Formula & Theory & Remark & Static dielectric constant \\
\hline
amorphous Si64Ge36 oxide & r2SCAN meta-GGA & a learned potential made the glass & 4.392 \\
a-Ti$_{0.59}$Si$_{0.29}$Hf$_{0.12}$O$_2$ & r2SCAN meta-GGA & a learned potential made the glass & 15.816 \\
a-Y$_{0.87}$Ta$_{0.13}$O$_{1.63}$ & r2SCAN meta-GGA & a learned potential made the glass & 18.674 \\
a-Ge$_{42}$Sb$_{19}$Se$_{39}$ & r2SCAN meta-GGA & a learned potential made the glass & 23.742 \\
a-ZrO$_2$-HfO$_2$-MgO (36 mol% HfO$_2$ and 14 mol% MgO, balance ZrO$_2$) & r2SCAN meta-GGA & a learned potential made the glass & 20.496 \\
amorphous Ga47Zn27Al14In12 oxide & r2SCAN meta-GGA & a learned potential made the glass & 11.257 \\
a-As$_{11}$Ge$_{11}$Se$_{62}$Te$_{16}$ & r2SCAN meta-GGA & a learned potential made the glass & 11.737 \\
amorphous Al51Hf49 oxide & r2SCAN meta-GGA & a learned potential made the glass & 13.816 \\